According to HSE06//r²SCAN+rVV10, AlN(10-10), with one F on each top Al and one H on each top N, after adsorbing 6.5 HF per nm² (cell area 0.93 nm²) (remark: a rebuilt layer, which a real surface needn't reach) has an energy of the highest occupied electronic state in the slab's upper half, with the vacuum level at zero of -7.76 eV and a LUMO level of the upper half of the slab relative to vacuum of -2.41 eV.
At the HSE06//r²SCAN+rVV10 level, Si0.5Ge0.5(100), with OH on each dimer's Si and H on its Ge, on alternate sides of the row, after replacing 3.3 OH per nm² by F (cell area 1.23 nm²) (remark: one random arrangement of the alloy; r2SCAN+rVV10 missed its lab check on level shifts) shows an energy of the highest occupied electronic state in the slab's upper half, with the vacuum level at zero of -5.97 eV and a LUMO level of the upper half of the slab relative to vacuum of -4.25 eV.
According to HSE06//r²SCAN+rVV10, Si(111):Cl with one Cl on every top-layer Si atom, plus 3.5 adsorbed Cl per nm² (cell area 1.15 nm²) (remark: a rebuilt layer, which a real surface needn't reach; r2SCAN+rVV10 missed its lab check on level shifts) has an energy of the highest occupied electronic state in the slab's upper half, with the vacuum level at zero of -6.46 eV and a LUMO level of the upper half of the slab relative to vacuum of -5.42 eV.
At the HSE06//r²SCAN+rVV10 level, initially clean amorphous HfO2 after adsorption of 7.5 HBr/nm² (cell area 1.20 nm²) (remark: a rebuilt layer, which a real surface needn't reach; one patch of a glass that a learned potential made) shows an energy of the highest occupied electronic state in the slab's upper half, with the vacuum level at zero of -8.08 eV and a LUMO level of the upper half of the slab relative to vacuum of -3.34 eV.
At the r²SCAN+rVV10 level, β-Si3N4(0001) with 6.0 NH2 per nm² and 6.0 NH per nm², after exchanging 6.0 NH2 per nm² for Br (cell area 1.50 nm²) shows an energy of the highest occupied electronic state in the slab's upper half, with the vacuum level at zero of -6.43 eV and a LUMO level of the upper half of the slab relative to vacuum of -1.38 eV.
According to HSE06//r²SCAN+rVV10, the (0001) face of low quartz (SiO2), initially adsorbate-free and closed by Si–O–Si linkages, with HBr adsorbed to an areal density of 2.8 nm⁻² (cell area 1.44 nm²) (remark: a rebuilt layer, which a real surface needn't reach) has an energy of the highest occupied electronic state in the slab's upper half, with the vacuum level at zero of -8.47 eV and a LUMO level of the upper half of the slab relative to vacuum of -1.35 eV.
According to HSE06//r²SCAN+rVV10, initially bare amorphous InGaZnO4, after adsorbing 12.0 HBr per nm² (1.16 nm² cell) (remark: a rebuilt layer, which a real surface needn't reach; one patch of a glass that a learned potential made) has an energy of the highest occupied electronic state in the slab's upper half, with the vacuum level at zero of -7.88 eV and a LUMO level of the upper half of the slab relative to vacuum of -4.76 eV.
At the HSE06//r²SCAN+rVV10 level, F-substituted hydroxylated β-Ga2O3(010) (0.7 OH/nm² replaced, out of 5.8 terminal and 5.8 bridging OH/nm²) (cell area 1.37 nm²) shows an energy of the highest occupied electronic state in the slab's upper half, with the vacuum level at zero of -8.04 eV and a LUMO level of the upper half of the slab relative to vacuum of -3.35 eV.
According to r²SCAN+rVV10, a reorganized amorphous Al2O3 surface with fluorine after HF adsorption to a coverage of 1.8 nm⁻² (cell area 1.11 nm²) (remark: a rebuilt layer, which a real surface needn't reach; one patch of a glass that a learned potential made) has an energy of the highest occupied electronic state in the slab's upper half, with the vacuum level at zero of -8.51 eV and a LUMO level of the upper half of the slab relative to vacuum of -2.99 eV.
At the r²SCAN+rVV10 level, the initially clean (100) surface of MgO after 2.8 O per nm² have each been replaced by 2 Cl (cell area 1.41 nm²) (remark: a rebuilt layer, which a real surface needn't reach) shows an energy of the highest occupied electronic state in the slab's upper half, with the vacuum level at zero of -7.36 eV and a LUMO level of the upper half of the slab relative to vacuum of -2.39 eV.
According to r²SCAN+rVV10, the (111) surface of cubic bixbyite In2O3, initially clean, following adsorption of 0.6 HBr nm⁻² (cell area 1.78 nm²) has an energy of the highest occupied electronic state in the slab's upper half, with the vacuum level at zero of -6.63 eV and a LUMO level of the upper half of the slab relative to vacuum of -5.04 eV.
According to HSE06//r²SCAN+rVV10, the surface formed by adsorbing HCl on bare rutile SnO2(110) at an areal density of 3.1 nm⁻² (cell area 1.29 nm²) (remark: sensitive to the slab's thickness) has an energy of the highest occupied electronic state in the slab's upper half, with the vacuum level at zero of -8.60 eV and a LUMO level of the upper half of the slab relative to vacuum of -5.45 eV.
At the r²SCAN+rVV10 level, the initially clean (10-10) surface of GaN after 4.1 N per nm² have each been replaced by 3 Cl (cell area 0.99 nm²) (remark: a rebuilt layer, which a real surface needn't reach) shows an energy of the highest occupied electronic state in the slab's upper half, with the vacuum level at zero of -7.14 eV and a LUMO level of the upper half of the slab relative to vacuum of -4.40 eV.